{"formula": "BaHgO2", "sg": "R-3m", "xc": "HSE06", "calculated band gap [eV]": 3.98}
{"formula": "Sc₇Au₂Te₂", "sg": "Imm2, no. 44", "xc": "r²SCAN", "remark": "the magnetic order is undecided", "largest atomic moment [μB]": 0.14, "magnetisation [T]": 0.06, "size of the spin polarisation at Fermi level [%]": 13, "lead of parallel spins over the best other order [meV per magnetic atom]": 2}
{"formula": "Zr₄N", "sg": "Cmce, no. 64", "xc": "PBEsol", "net magnetic moment [μB per atom]": 0.00}
{"formula": "Sc₂OsRh(331) surface", "sg": "Fm-3m, no. 225", "xc": "r²SCAN+rVV10", "work function [eV]": 3.97}
{"formula": "Gd3SnN", "sg": "Pm-3m", "xc": "r²SCAN", "remark": "the magnetic order is undecided", "largest atomic moment [μB]": 7.00, "magnetisation [T]": 0.00, "size of the spin polarisation at Fermi level [%]": 0.00, "lead of parallel spins over the best other order [meV per magnetic atom]": -3.6}
{"formula": "ScBr", "sg": "R-3m, no. 166", "xc": "r²SCAN", "volume [Å³ per atom]": 26.8}
{"formula": "CaTaO2N", "sg": "Pnma", "xc": "HSE06", "formation energy [eV per atom]": -2.44}
{"formula": "SrTi₂Nb₂O₆(110) surface", "sg": "P4/mmm, no. 123", "xc": "r²SCAN", "surface energy [J/m²]": 1.41}